First-principles data

| formula | case | method | remark | distance from the Mo atom to its nearest neighbour, Se (charge +1) [Å] | displacement of the Mo atom from the lattice site (charge +1) [Å] |
|---|---|---|---|---|---|
| rocksalt PbSe | Mo_Pb | DD-RSH-CAM | this charge state isn't settled | 2.65 | 0.01 |